r2SCAN predicts that the O_N defect (site 2 of 3) in Ga6Al2N3As5 (#1) (site fraction 1/6) (remark: doubtful) has a total magnetization of the cell of 0.177 μ_B and a largest local spin magnetic moment μ_spin of 0.008 μ_B.
TM predicts that the Li_Hg defect (site 2 of 2) in ordered Mg0.25Hg0.5Zn0.25S (#156) (site fraction 1/8) (remark: doubtful: the moment doesn't fit the electron count, so bands are partly filled on this k-mesh) has a total magnetization of the cell of 0.555 μ_B and a largest local spin magnetic moment μ_spin of 0.052 μ_B.
r2SCAN predicts that Te substituting for I (next to 3 Cs, 1 In and 2 Rb) in Cs2RbInI4 (P2/m) (1 in 16) has a total magnetization of the cell of 1 μ_B and a largest local spin magnetic moment μ_spin of 0.255 μ_B.
mBJ predicts that the Cr_Ga defect in alpha-silver gallate (14.3% Cr doping) has a total magnetization of the cell of 3 μ_B and a largest local spin magnetic moment μ_spin of 2.764 μ_B.
PBEsol gives As substituting for O in Ba2SrSeO6 (Fm-3m) (1 in 24) a total magnetization of the cell of 1 μ_B and a largest local spin magnetic moment μ_spin of 0.294 μ_B.
r2SCAN predicts that Ti substituting for Mn in MnPO4 (Pnma) (12.5% Ti) (remark: not the ground state) has a total magnetization of the cell of 29 μ_B and a largest local spin magnetic moment μ_spin of 3.768 μ_B.
r2SCAN+rVV10 predicts that the Ga_Si defect in clinopyroxene CaMnSi2O6 (site fraction 1/8) (remark: not the ground state) has a total magnetization of the cell of 19 μ_B and a largest local spin magnetic moment μ_spin of 4.326 μ_B.
PBEsol predicts that Cd substituting for Ga in Ga2Al3N5 (Imm2) (1 in 10) (remark: doubtful: the moment doesn't fit the electron count, so bands are partly filled on this k-mesh) has a total magnetization of the cell of 0.773 μ_B and a largest local spin magnetic moment μ_spin of 0.155 μ_B.
r2SCAN gives the Sn_Co defect in double perovskite La2FeCoO6 (#148) (site fraction 1/4) (remark: doubtful) a total magnetization of the cell of 19 μ_B.
LDA predicts that Bi substituting for Ge in ZrGeSiN4 (I212121) (1 in 4) (remark: doubtful) has a total magnetization of the cell of 0.276 μ_B and a largest local spin magnetic moment μ_spin of 0.074 μ_B.
LDA predicts that the C_S defect (4-fold site) in Bi2OS2 (#129) (12.5% C doping) (remark: doubtful: the moment doesn't fit the electron count, so bands are partly filled on this k-mesh) has a total magnetization of the cell of 1 μ_B and a largest local spin magnetic moment μ_spin of 0.603 μ_B.
r2SCAN+rVV10 predicts that the Br_Te defect (site 2 of 5) in ordered W0.25Mo0.75Se0.75Te1.25 (#1) (site fraction 1/10) has a total magnetization of the cell of 1 μ_B and a largest local spin magnetic moment μ_spin of 0.328 μ_B.
PBEsol gives the Ru_Ga defect (site 2 of 3) in ordered In0.625Ga0.375P0.625Sb0.375 (#1) (site fraction 1/6) (remark: doubtful) a total magnetization of the cell of 0.452 μ_B and a largest local spin magnetic moment μ_spin of 0.153 μ_B.
PBEsol predicts that the K_La defect in LiLa2FeO6 (#148) (site fraction 1/8) (remark: not the ground state) has a total magnetization of the cell of 14 μ_B and a largest local spin magnetic moment μ_spin of 2.183 μ_B.
SCAN+rVV10 predicts that the neutral v_Al defect in Mg4AlNbO8 (#216) (56-atom supercell) has a total magnetization of the cell of 3 μ_B and a largest local spin magnetic moment μ_spin of 0.547 μ_B.
mBJ gives the neutral v_N defect in Ga3NAs2 (#25) (24-atom supercell) (remark: doubtful: the moment doesn't fit the electron count, so bands are partly filled on this k-mesh) a total magnetization of the cell of 0.556 μ_B and a largest local spin magnetic moment μ_spin of 0.060 μ_B.